Task: estimate the r2SCAN result for MgAg3 (space group P63/mmc).
Answer: Ag 4d orbital occupancy per atom 9.9 and E_F-referenced center of mass of the occupied Ag 4d partial DOS -5.05 eV

Task: estimate the r2SCAN result for HfRh2Ir (space group P4/mmm).
Answer: Hf 5d orbital occupancy per atom 2.9, E_F-referenced center of mass of the occupied Hf 5d partial DOS -3.02 eV, Rh 4d orbital occupancy per atom 8.2, E_F-referenced center of mass of the occupied Rh 4d partial DOS -2.69 eV, Ir 5d orbital occupancy per atom 7.9 and E_F-referenced center of mass of the occupied Ir 5d partial DOS -2.87 eV